compound  system  functional  remark  Pt 4f binding energy shift with respect to the average peak position within the electrode without the defect [eV]
Pt(111)/m-HfO2(010)/Pt(111) MIM stack  Pt atom (bonded to 1 F at 2.24 Å and 9 Pt at 2.65 to 3.02 Å; bonded to the added F; 0.3 Å into the electrode from the electrode's outer plane) at interstitial F (1.9 Å into the monoclinic HfO2(010) from the electrode's outer plane) in a stack  LAK ΔSCF on r2SCAN geometries  atoms' shifts narrowly missed their lab check; one small model of the interface  -0.03